Simulation summary

We ran rev-vdW-DF2 on PH(ads) on RuAl(100) with Al termination (remark: this method missed its lab check) and found that its formation energy (against PH3(g) and H2(g)) is -0.82 eV. We ran r2SCAN+rVV10//rev-vdW-DF2 on HCO adsorbed on Si-terminated TaSi2(10-12) (remark: the same calculation in rev-vdW-DF2 missed its lab check) and found that its formation energy (against CH4(g), H2O(g) and H2(g)) is 1.29 eV.